Simulation summary

Compound	Space group	Method	Energy of mixing from SrSnO3 and SrPbO3 in the C2/m structure [meV/atom]
Sr2SnPbO6	Cm	vdW-DF	2.616